Computed values

1. Ir2Pd3 in Immm, (001) surface, 20.3 Å film: DFT-PBEsol average distance from each atom to its closest neighbor 2.667 Å, vertical distance between the film's topmost and bottommost nuclei 18.82 Å, closest atom–atom distance 2.631 Å
2. NiZr, slab model of the (010) surface, about 15 Å thick, with titanium in place of the outermost zirconium: DFT-PBEsol average distance from each atom to its closest neighbor 2.551 Å, height difference Δz between the highest and lowest atoms 12.01 Å, nearest-neighbour distance from a substitution site to the rest of the slab 2.454 Å
3. corundum-type diindium trioxide(0001), 9.7 Å thick film: DFT-r2SCAN average distance from each atom to its closest neighbor 2.077 Å, vertical distance between the film's topmost and bottommost nuclei 7.513 Å, closest atom–atom distance 1.987 Å
4. baddeleyite-type TaNO(001), 7.7 Å thick film: DFT-PBE average distance from each atom to its closest neighbor 1.953 Å, vertical distance between the film's topmost and bottommost nuclei 7.343 Å, closest atom–atom distance 1.914 Å